Calculated properties

Formula, Space group, System, Theory, Result, observed
Mg2NiO4, Imma, "Au substituting for Ni, 1 in 8", DFT (r2SCAN), lattice constant a 5.844 Å; unit cell dimension b 5.834 Å; c 8.374 Å; mean distance between the dopant and its 6 nearest neighbours 2.007 Å; volume change per atom 1.738 %, -
Mg3 S2 Te4 Zn3, "P1, #1", "Cu incorporated on the Mg sublattice (next to 2 S and 2 Te), substituted fraction x = 1/9", hybrid DFT (HSE06), lattice constant a 4.262 Å; unit cell dimension b 8.480 Å; c 9.550 Å; mean distance between the dopant and its 4 nearest neighbours 2.510 Å; volume change per atom -1.291 %, -
Mg3AuN, Pm-3m, "Cl substituting for N, 1 in 8", DFT (r2SCAN), lattice constant a 4.296 Å; mean distance between the dopant and its 6 nearest neighbours 2.416 Å; volume change per atom 4.959 %, -
Co4 Cu1 Ti1, "F-43m, #216", -, DFT (PBEsol), lattice constant a 6.505 Å; calculated density 8.376 g cm⁻³; average nearest-neighbor distance ⟨d_NN⟩ 2.428 Å; mean interatomic distance between copper and its 16 nearest neighbouring atoms 2.726 Å, -
La2 P1 Te1, "R-3m, #166", -, DFT (r2SCAN), lattice constant a 4.376 Å; c 22.35 Å, -
Al1 Ga4 Sb5, "F222, #22", "Se incorporated on the Sb sublattice (site 3 of 3), substituted fraction x = 1/15", DFT (r2SCAN), lattice constant a 3.186 Å; unit cell dimension b 7.647 Å; c 38.44 Å; mean distance between the dopant and its 6 nearest neighbours 2.905 Å; volume change per atom -0.203 %, -
SrCaMgPAs, Cmc21, -, DFT (r2SCAN), lattice constant a 4.313 Å; unit cell dimension b 16.66 Å; c 7.221 Å, -
Al1 In4 Ti5, "P4/mmm, #123", -, DFT (r2SCAN), lattice constant a 2.951 Å; c 21.07 Å; calculated density 6.566 g cm⁻³; average nearest-neighbor distance ⟨d_NN⟩ 2.911 Å; minimum distance between any two atoms 2.817 Å, -
Ba1 Sb2 Zn2, "I4/mmm, #139", "S incorporated on the Sb sublattice, substituted fraction x = 1/10", DFT (r2SCAN), lattice constant a 4.372 Å; c 14.27 Å; mean distance between the dopant and its 4 nearest neighbours 2.544 Å; volume change per atom -1.513 %, -
In2 Te1, "Cmcm, #63", -, DFT (PBEsol), lattice constant a 4.305 Å; unit cell dimension b 7.487 Å; c 11.26 Å; calculated density 6.541 g cm⁻³; average nearest-neighbor distance ⟨d_NN⟩ 3.110 Å; mean interatomic distance between indium and its 6 nearest neighbouring atoms 3.121 Å, In2 Te1 (phase not stated): density 6.47 g/cm³
Ga7As6Sb, I-4m2, -, DFT (r2SCAN), lattice constant a 4.060 Å; c 40.05 Å, -
1T-ZrTe2, -, "Pb incorporated on the Zr sublattice, 11.1% Pb substitution", r2SCAN+rVV10, lattice constant a 4.042 Å; c 6.651 Å; mean distance between the dopant and its 6 nearest neighbours 3.100 Å; volume change per atom 1.602 %, -